Calculated properties

Task: estimate the rSCAN result for YSc2In3N6 in Pmm2.
Answer: computed largest eigenvalue gap in the neighborhood of the Fermi level 1.709 eV and computed energy separation between the highest filled and lowest empty states 1.709 eV

Q: What does DFT-PBEsol give for the NaBeP(11-20) surface in P63/mmc (t_film = 7.3 Å)?
A: The ionization potential is 4.69 eV.

Task: estimate the DFT-r2SCAN result for the YCr2O6(10-11) surface in P-31m (t_film = 12.7 Å).
Answer: magnetization M 0.33 μB/atom

Task: estimate the DFT-PBEsol result for SrAu2SnS4 in I222 (remark: doubtful).
Answer: mean clamped-ion dielectric constant 7.458 and polarization-averaged long-wavelength refractive index 2.731

Task: estimate the r2SCAN+D3(BJ) result for a sheet of HfTeSe4 in P2/m (4 layers).
Answer: ⟨d_NN⟩ 2.698 Å, thickness t measured between outermost atomic centres 21.69 Å and average spacing between adjacent layers 6.167 Å

Task: estimate the mBEEF result for ordered Ga0.25Al0.75As in P3m1.
Answer: computed largest eigenvalue gap in the neighborhood of the Fermi level 1.538 eV and computed energy separation between the highest filled and lowest empty states 1.538 eV
Experiment gives Ga0.25Al0.75As (alloy, F-43m) a band gap of 2.0 eV (300 K, indirect, Schottky barrier photoresponse).

Task: estimate the DFT-r2SCAN result for substitutional Zr on the Nb site (site 2 of 2) in PtTiNb2S8 in P3m1 (substituted fraction x = 1/8).
Answer: electronic density of states near the Fermi level (within about 0.4 eV) 0.339 states/eV per atom

Task: estimate the DFT-PBEsol result for CuGaSn2O6 in R3.
Answer: electronic density of states near the Fermi level (within about 0.4 eV) 0.608 states/eV per atom